Calculated properties

compound  space group  system  functional  remark  result
In-Ga-O in the amorphous phase (In:Ga at. ratio 1:1)  -  O atom (bonded to 1 In and 2 Ga; 3.22 Å from the defect) at an O vacancy holding one H (charge -1; as H on metal; the missing O was bonded to 2 In and 1 Ga; nearest metals In at 1.8 Å, In at 2.1 Å, Ga at 2.1 Å, In at 3.7 Å and Ga at 3.7 Å)  r2SCAN meta-GGA  not checked against measurements; a learned potential made the glass; metals trap two of the electrons, and in HSE06 such forms are almost never as stable as charge +1; without the cell's charged background, about 0.2 eV higher per unit of positive charge; with the core hole its sign may differ  initial-state oxygen 1s core-electron binding energy minus its mean value in the film without defects 0.22 eV; defect-induced initial-state shift in the O 1s binding energy of the same atom 0.21 eV
polar orthorhombic (Pca21) ZrO2 with Sr on 3.12% of the cation sites and compensating vacancies on 1.56% of the O sites  -  uniform switching with polar-spacer interchange, (001) film, ε_biax = +3%, one quasirandom Zr31SrO63 cell  DFT-LDA  not checked against measurements  end-point energy difference of the switching path (final minus initial) at fixed dopant arrangement 12.2 meV per formula unit; spontaneous polarization Ps (half the switched charge along c) 41.9 μC cm⁻²
tungsten disilicide  I4/mmm  free-standing (001) slab, 0.39 nm thick,, 3 atomic planes, Si termination top and bottom, bulk-truncated d12(Si–W) = 1.29 Å, 300 K, I ∥ [010]  PBEsol on rescaled r2SCAN geometries  not checked against measurements; a lower magnetic state may have been missed  G_ball/W (ΔEF = -0.2 eV) 6.82 G₀/nm; G_ball/W (ΔEF = -0.1 eV) 8.24 G₀/nm; G_ball/W (ΔEF = +0.1 eV) 7.50 G₀/nm; G_ball/W (ΔEF = +0.2 eV) 8.04 G₀/nm
gaseous SiMe3(OH)⁺  -  doublet, cation of: hydroxytrimethylsilane  ωB97X-D3(BJ)  -  Hirshfeld partial charge on silicon 0.58 e; minimum Hirshfeld partial charge on any one CH3 ligand 0.06 e; maximum Hirshfeld charge on a single methyl ligand 0.32 e; Hirshfeld charge on the OH ligand -0.04 e; Hirshfeld Nα − Nβ for the Si atom 0.15; Hirshfeld spin population per methyl ligand (minimum value) 0.05
aqueous cleavage of the Sn-O bond of Sn(OH)3-OSi(OH)3 (a cluster model of a silicate of Sn) by acid hydrolysis with H3O⁺  -  hydrolysis reaction, 3 additional explicit waters, etchant concentration 1 mol/L  r2SCAN-D4/SMD//B3LYP-D4  this method missed its lab check; the change with temperature is unreliable; the metal has fewer neighbors than in many solids, so may react far more easily than its film; the metal may hold too few waters; ωB97M-V's barriers on metals are below measured ones; forms with a further bridge, which can be much lower, were left out  log10 of the Eyring rate constant per bond (s⁻¹) at 80 °C and 1 M etchant 6.1; log10 of the Eyring rate constant per bond (s⁻¹) at 160 °C and 1 M etchant 7.3
hydrogenated amorphous silicon carbide (a-SiC:H, 42 at.% H, Si40C44H60 cell)  -  reaction Si-H + H2 → Si-H + H2 of one molecule with one Si-H bond, at one Si–H bond of length 1.49 Å chosen for a low saddle-point energy, with nearest neighbours 1 H and 3 C for the attacked atom and 1 Si for the leaving atom  r2SCAN+rVV10  barely checked against measurements; the glass is a bond-switching model; other bonds change too; probably about 0.2 eV too low, to judge by coupled cluster on molecules  TS energy (relative to the isolated molecule and bare glass) 2.26 eV; reaction barrier measured from the molecule's most stable state beside the bond 2.29 eV
In-Ga-O in the amorphous phase (In:Ga at. ratio 3:1)  -  O atom (bonded to 2 In and 2 Ga at 1.89 to 2.45 Å), no defects, quench #1  LAK on r2SCAN geometries  such values missed their lab check; a learned potential made the glass  ¹⁷O NMR quadrupolar coupling parameter C_Q 2.98 MHz
amorphous 1:2:1 indium-gallium-zinc oxide  -  Zn atom (bonded to 4 O; 2.75 Å from the defect) at an O vacancy (charge 0; the missing O was bonded to 3 Ga; nearest metals Ga at 1.6 Å, Ga at 1.8 Å, Ga at 2.4 Å, Zn at 2.7 Å and Ga at 3.5 Å)  r2SCAN meta-GGA  such values missed their lab check; a learned potential made the glass  ⁶⁷Zn C_Q 32.8 MHz; asymmetry parameter of the nuclear quadrupole interaction 0.60
β-Si3N4(0001) surface terminated with 6.0 OH nm⁻² and 6.0 NH nm⁻²  -  reaction O-[C3H9Si]* + Hf(NMe2)4 → O-Hf(NMe2)3* + [C3H9Si]NMe2 (Hf(NMe2)4 = tetrakis(dimethylamido)hafnium) at a full inhibitor layer of (dimethylamino)trimethylsilane (bound by SiMe3(NMe2) + H* → SiC3H9* + C2H7N; 2.0 per nm²), less one molecule per cell,, 1.50 nm² surface unit cell  r2SCAN+rVV10  not checked against measurements; the slab has a lower form  final-state energy with products adsorbed, relative to reactants at infinite separation -1.15 eV
aqueous cleavage of the Hf-O bond of Hf(OH)3-OTi(OH)3 (a cluster model of doped or mixed HfO2) by H3PO4  -  3 additional explicit water molecules, 1 M etchant, pathway in which the metal first binds the incoming group  r2SCAN-D4/SMD//B3LYP-D4  this method missed its lab check; includes the metal's uptake of water; the metal may hold too few waters; forms with a further bridge, which can be much lower, were left out  G(product complex) − G(separated reactants) at 25 °C -73.6 kJ/mol
In-Zn-O in the amorphous phase (In:Zn at. ratio 1:5)  -  H atom (neighbours Zn at 1.69 Å (which has 3 O), Zn at 1.76 Å (4 O); nearest O at 2.41 and 2.55 Å) at an O vacancy holding one H (charge 0; as H on metal; the missing O was bonded to 1 In and 2 Zn; nearest metals In at 1.7 Å, Zn at 2.2 Å, Zn at 2.5 Å, Zn at 2.6 Å and Zn at 3.1 Å)  r2SCAN meta-GGA  not checked against measurements; a learned potential made the glass; this form is never the stable one in HSE06  ¹H isotropic hyperfine coupling constant 78.2 MHz; A_min(¹H) (hyperfine principal value of smallest magnitude) 76.7 MHz; ¹H HFCC (intermediate-magnitude principal component) 77.0 MHz; A_max(¹H) (hyperfine principal value of largest magnitude) 80.7 MHz
As_2O≡Ga• near Al2O3 on cation-terminated In0.5Ga0.5As(001)  -  0.5 Å into the In0.5Ga0.5As from interface 2, the lower cation-terminated (001) face of In0.5Ga0.5As against Al2O3, total charge 0, reaction: among the atoms of Ga• + HF, a step that breaks In-As, In-F, Al-O and O-H and forms Ga-F, In-H and Al-F  r2SCAN+rVV10  one path at one site in one model; a more direct path may be much lower; not checked against measurements  energy at the top of the minimum-energy path relative to the unreacted neutral dangling bond and isolated HF -0.08 eV